First-principles data

According to rev-vdW-DF2//r2SCAN+rVV10, the etch step *IrBr2 + *Br → IrBr3(g) (the Ir is an adatom, and takes Br from the terrace) on Ir(111) with 3.9 Br per nm² on its terrace (1.02 nm² cell) (remark: not checked against measurements; a structure isn't fully relaxed) has a reaction energy, final state the adsorbed product in its most stable form found of -0.04 eV.
At the HSE06-D3(BJ)//r2SCAN+rVV10 level, the reaction MoCl5 → MoCl4* + Cl* at a full inhibitor layer of hexanethiol (bound by HexSH + OH* → C6H13S* + H2O; 4.5 per nm²) on a-Al2O3 with an OH site density of 7.2 sites/nm² (simulation cell cross-section 1.11 nm²) (remark: not checked against measurements; a surface atom is drawn up, over an unknown barrier; one patch of a glass that a learned potential made; the slab has a lower form) shows a reaction energy from the separated reactants to the adsorbed products of 0.51 eV.
According to rev-vdW-DF2, AlF* dissociation to Al* and F* on the Rh(211) surface (remark: this method puts whole depositions too far uphill) has a ΔE_rxn (species adsorbed separately) of 1.23 eV.
At the rev-vdW-DF2 on r2SCAN+rVV10 geometries level, the reaction Si-C + HBr → Si-Br + H-C of one molecule with one Si-C bond in a-SiCN:H with 39 at.% H (modeled as Si36N22C28H54) (at one 1.89 Å bond picked for a low transition state, with the attacked Si bonded to 1 H, 2 N and 1 C, and the leaving C to 1 H and 3 Si at angles of 99°, 112° and 124° to the bond) (remark: the same calculation in r2SCAN+rVV10 missed its lab check on reaction energies; the glass is a bond-switching model) shows a ΔE_rxn (vs. free molecule + empty glass, negative = favourable) of -0.65 eV.